Simulation summary

compound & space group & method & result \\
\hline
Ca2N2Sr & P-3m1 & r2SCAN & average phonon frequency of the Sr atoms 104 cm^-1; average phonon frequency of the Ca atoms 218 cm^-1; average phonon frequency of the N atoms 329 cm^-1 \\
gadolinium bromotungstate & P-1 & r2SCAN & average phonon frequency of the Gd atoms 124 cm^-1; average phonon frequency of the W atoms 200 cm^-1; average phonon frequency of the O atoms 447 cm^-1; average phonon frequency of the Br atoms 98 cm^-1 \\
La2ScVS6 & P21/c & r2SCAN & average phonon frequency 197 cm^-1; ΘD from the first moment of the phonon DOS 378 K; maximum phonon gap 0 cm^-1; zero-point energy (ZPE) 36.7 meV per atom; cV(298 K) 0.404 J/g·K \\
Ba2InGaO5 & Imma & r2SCAN & average phonon frequency of the Ba atoms 105 cm^-1; average phonon frequency of the In atoms 174 cm^-1; average phonon frequency of the Ga atoms 257 cm^-1; average phonon frequency of the O atoms 362 cm^-1 \\
ordered W0.75Mo0.25Te0.5Se1.5 & P-6m2 & r2SCAN+rVV10 & average phonon frequency of the W atoms 159 cm^-1; average phonon frequency of the Mo atoms 226 cm^-1; average phonon frequency of the Te atoms 153 cm^-1; average phonon frequency of the Se atoms 193 cm^-1 \\
Ru4Si3 & Pnma & r2SCAN & average phonon frequency of the Ru atoms 190 cm^-1; average phonon frequency of the Si atoms 302 cm^-1 \\
MnV(PO4)2F2 & P-1 & r2SCAN+U & average phonon frequency of the Mn atoms 275 cm^-1; average phonon frequency of the V atoms 359 cm^-1; average phonon frequency of the P atoms 620 cm^-1; average phonon frequency of the O atoms 515 cm^-1; average phonon frequency of the F atoms 315 cm^-1 \\
skutterudite cobalt triarsenide & Im-3 & r2SCAN & average phonon frequency of the Co atoms 269 cm^-1; average phonon frequency of the As atoms 198 cm^-1 \\
CaLaBiFeO6 & Pc & r2SCAN+U & average phonon frequency of the Ca atoms 191 cm^-1; average phonon frequency of the La atoms 124 cm^-1; average phonon frequency of the Bi atoms 132 cm^-1; average phonon frequency of the Fe atoms 234 cm^-1; average phonon frequency of the O atoms 334 cm^-1 \\
Rb3Sn2(SO4)2Cl3 & C2/m & r2SCAN & average phonon frequency of the Rb atoms 73 cm^-1; average phonon frequency of the Sn atoms 102 cm^-1; average phonon frequency of the S atoms 671 cm^-1; average phonon frequency of the Cl atoms 123 cm^-1; average phonon frequency of the O atoms 488 cm^-1 \\
ordered Hg0.5Zn0.5Se & Pmn2_1 & r2SCAN+rVV10 & average phonon frequency of the Hg atoms 60 cm^-1; average phonon frequency of the Zn atoms 140 cm^-1; average phonon frequency of the Se atoms 153 cm^-1 \\
AsBiCrO6 & C2 & r2SCAN+U & average phonon frequency of the Bi atoms 89 cm^-1; average phonon frequency of the Cr atoms 346 cm^-1; average phonon frequency of the As atoms 296 cm^-1; average phonon frequency of the O atoms 457 cm^-1 \\
C2H3N & Cmc21 & r2SCAN+rVV10 & average phonon frequency of the C atoms 746 cm^-1; average phonon frequency of the H atoms 1621 cm^-1; average phonon frequency of the N atoms 505 cm^-1 \\
Mg2O3Zn & P-3m1 & r2SCAN & average phonon frequency of the Mg atoms 345 cm^-1; average phonon frequency of the Zn atoms 179 cm^-1; average phonon frequency of the O atoms 425 cm^-1 \\
antiperovskite AlCSc3 & Pm-3m & r2SCAN & average phonon frequency 275 cm^-1; ΘD from the first moment of the phonon DOS 528 K; maximum phonon gap 75 cm^-1; zero-point energy (ZPE) 51.2 meV per atom; cV(298 K) 0.609 J/g·K \\
AgLaSe2 & P2_1/c & r2SCAN+rVV10 & average phonon frequency of the Ag atoms 88 cm^-1; average phonon frequency of the La atoms 100 cm^-1; average phonon frequency of the Se atoms 135 cm^-1 \\